ordered In0.5Al0.5Se [I4/mcm] | HSE12 | calculated VBM–CBM gap: 0.0 eV
RhTi2 [I4/mmm], Li_Rh, sublattice concentration 1/9 | r²SCAN+SOC | energy of substitution: 2.4 eV
Al7P5As2 [R3m], neutral As vacancy (site 1 of 2), 56-atom cell | GGA-PBEsol (remark: doubtful: the moment doesn't fit the electron count, so bands are partly filled on this k-mesh) | total magnetic moment per cell: 0.778 Bohr magnetons | max. atomic spin moment ms: 0.066 Bohr magnetons
Cs3O4Pt(1 0 0) surface [I4/mmm], d_slab = 6.7 Å | r²SCAN | density of electronic states g(E) within roughly 0.2 eV on either side of the Fermi level: 1.375 states/eV per atom
GeBiSbTe4 [C2/m], sheet, 2 layers | HSE06@PBE | calculated VBM–CBM gap: 0.9 eV; vs lab value: bulk GeBiSbTe4 (trigonal, R-3m): band gap = 0.2 eV
Ca8N4P(0 0 1) surface [F-43m], d_slab = 5.2 Å | optPBE-vdW | calculated VBM–CBM gap: 0.0 eV
Au2Cu [P-62m], neutral N interstitial, 27-atom cell, Au-rich | r²SCAN-L (remark: doubtful: it includes the strain energy of another functional's geometry) | energy of formation: 2.9 eV
Ta3Nb4 [I4/mmm] | SevenNet-l3i5 (machine-learned potential) (remark: without LO-TO splitting) | highest phonon wavenumber at q = 0 (without LO–TO splitting): 182 cm^-1
Mg3MnO4 [I4/mmm] | PBEsol+SOC (remark: not the ground state) | magnetic moment: 0.6 μB per atom
Al5Ba5Si [P-6m2], Sr_Ba (5-fold site), sublattice concentration 1/15 | HSE (remark: doubtful: it includes the strain energy of another functional's geometry) | energy of substitution: 0.0 eV
Fe3ZnSb8 [P2/m] | GGA-PBEsol | density of electronic states g(E) within roughly 0.4 eV on either side of the Fermi level: 0.532 states/eV per atom | electron spin polarization in an energy window around EF: -10.71 % | max. atomic spin moment ms: 0.857 Bohr magnetons
AgSb3Te4 [I4/mmm] | HISS | volume per atom: 29 A^3/atom
ordered Cs1.5Rb0.5Te [P-4m2], Se_Te, sublattice concentration 1/8 | r²SCAN | unit-cell parameter a: 6.227 angstrom | lattice parameter c: 8.804 angstrom | average nearest-neighbor distance at the 8-coordinate dopant site: 3.704 angstrom | change in cell volume per atom: -2.124 %
AlNbRh2, (110)-oriented film, about 8 Å thick, with cadmium in place of the outermost aluminum | HSE | WF: 4.5 eV
W2Mo13 [P-1], (110) surface, 8.4 Å film | HISS (remark: doubtful: it includes the strain energy of another functional's geometry) | surface formation energy: 3.9 J m⁻²
GaNi9Sr2 [Cmmm], Al_Ga, sublattice concentration 1/4 | r²SCAN (remark: doubtful) | energy of substitution: 0.0 eV
Al4Ni3Ru2Ti [P4mm] | BLYP | density of electronic states g(E) within roughly 0.2 eV on either side of the Fermi level: 0.551 states/eV per atom
WFe2Ni [I-4m2], (100) surface, 5.4 Å film | SevenNet-l3i5 (machine-learned potential) | surface formation energy: 3.2 J m⁻²
Ga3MgNi4 [R-3m], Si_Ga (8-fold site), sublattice concentration 1/12 | HSE | energy of substitution: -0.2 eV
Ca2ZnNAs [P21/m], (100) surface, 19.0 Å film | SOGGA | ionization energy: 2.3 eV
O6ScSr2Zr [P21/c], V_Zr⁰, 40-atom simulation cell, with respect to the elemental phases | r²SCAN | energy of formation: 18.6 eV
SrCoNi2 [R-3m], (11-20) surface, 6.0 Å film | r²SCAN | surface formation energy: 1.4 J m⁻²
δ-tungsten mononitride [P-6m2] | HSE12s | density of electronic states g(E) within roughly 0.4 eV on either side of the Fermi level: 0.431 states/eV per atom
V11Ir [C2/m], neutral V vacancy (site 2 of 5), 24-atom cell | HSE | density of electronic states g(E) within roughly 0.4 eV on either side of the Fermi level: 0.927 states/eV per atom